DFT results

HSE06 on r2SCAN geometries gives an O atom (bonded to 4 In and 1 Zn at 2.04 to 2.53 Å) in amorphous In-Zn oxide (In:Zn = 5:1) (defect-free, quenched sample 1) (remark: such values missed their lab check; a learned potential made the glass) a ¹⁷O C_Q of 1.32 MHz. r2SCAN+rVV10//rev-vdW-DF2 gives RuO₄ adsorbed on NH-precovered Ru(0001) with 5.9 NH per nm² (in-plane cell area 1.02 nm²) (remark: the same calculation in rev-vdW-DF2 missed its lab check on clean surfaces; an adsorbed state may be short-lived) an energy of adsorption (negative = exothermic) of -4.76 eV. rev-vdW-DF2 gives POF₃ adsorbed on PF₃-precovered Ir(111) with 2.9 PF₃ per nm² (in-plane cell area 1.03 nm²) (remark: this method missed its lab check on clean surfaces) an energy of adsorption (negative = exothermic) of -0.52 eV and a change in E_ads with respect to the pristine surface (positive = less strongly bound) of -0.10 eV. r2SCAN+rVV10//rev-vdW-DF2 gives SiF₂I₂* dissociation to SiF₂I* + I* over the Ru/Si-terminated CsCl-type RuSi(110) slab (remark: the same calculation in rev-vdW-DF2 missed its lab check; an adsorbed state has a lower form, perhaps behind a barrier; it probably has a faster way to split) a barrier height from the adsorbed reactant to the transition state of 0.45 eV. B2GP-PLYP-D3(BJ)//ωB97X-D3(BJ) predicts that the gas-phase dissociative ionization e⁻ + ZrCp(OH)3 → Zr(OH)3⁺ + Cp + 2 e⁻ (remark: not checked against measurements) has a 0 K thermochemical threshold energy of 10.41 eV. scalar-relativistic Hartree-Fock predicts that a free pair of neutral strontium and yttrium atoms (lowest-lying state found, central collision (b = 0), energy in the centre-of-mass frame) (remark: not checked against measurements) has a minimum approach distance at an energy of 1000 eV of 0.641 Å and a minimum approach distance at an energy of 3000 eV of 0.4597 Å. B2GP-PLYP-D3(BJ)//ωB97X-D3(BJ) gives the gas-phase dissociative electron attachment e⁻ + RuMeF3 → RuMeF2 + F⁻ (remark: not checked against measurements; a ground state's spin is unsure) a 0 K thermochemical threshold energy of -0.16 eV. ωB97M-V//ωB97X-D3(BJ) gives gaseous RuCl2Br2⁺ (doublet, cation of: dibromodichlororuthenium) an E_elec(S = 3/2) − E_elec(S = 1/2) of 0.30 eV.